Computed values

Hf4MoPd [P4/mmm] / MACE-MPA-0 (machine-learned potential) / shear modulus (Hill average): 41.41 GPa / Young's modulus (Hill average): 112.5 GPa / elastic constant C11: 177.6 GPa / elastic constant C12: 93.85 GPa / elastic constant C13: 116.1 GPa / elastic constant C33: 192.4 GPa
VMoNbS6 [Cm], +2% biaxial strain in the (001) plane, other dimensions held / HSE06+D3(BJ) / energy relative to the unstrained cell: 12.12 meV/atom / mean in-plane stress, positive in tension: 5.602 GPa
HfSi₃C₄ [Amm2, orthorhombic] / WC / volume: 11.7 Å³ per atom
Ta₂MnRu [Fm3̄m, cubic] / r²SCAN+SOC / density of states within about 0.2 eV of the Fermi level: 0.739 states/eV per atom
Fr2KLaI6 [Fm-3m] / HSE06 / computed band gap: 4.43 eV
Al2CO [I-42d] / r2SCAN / elastic constant C13: 124.2 GPa / elastic constant C33: 283.9 GPa / elastic constant C44: 135.8 GPa / Poisson's ratio (Hill average): 0.273
1T-NbSe₂, at p = 8 GPa / HSE06+D3(BJ) / lowest optical phonon at the zone centre (negative if imaginary): 174.3 cm⁻¹
CrPt₃ [Pm3̄m, cubic], in the unit cell of CrAu₃ / r2SCAN (remark: without LO-TO splitting) / top optical phonon: 138 cm⁻¹
WNi₄ [I4/m, tetragonal] / BEEF-vdW / density of states within about 0.4 eV of the Fermi level: 1.056 states/eV per atom
CoCu₂SiSe₄ [I4̄2m, tetragonal] / PBEsol (remark: not the ground state) / volume: 20.0 Å³ per atom
Ba₂IrNiO₆ [Fm3̄m, cubic], ε_biax = +3% in the (001) plane / HSE06 (remark: doubtful: two programs disagree under PBEsol) / energy relative to the unstrained cell: 14.27 meV/atom / mean in-plane stress, positive in tension: 5.529 GPa
Ag₂CuPSe₄ [I4̄, tetragonal] / MACE-MPA-0 (machine-learned potential) / elastic constant C44: 14.76 GPa / Poisson's ratio (Hill average): 0.379 / longitudinal speed of sound in a polycrystal: 3.444 km/s / transverse speed of sound in a polycrystal: 1.523 km/s / elastic Debye temperature: 177.5 K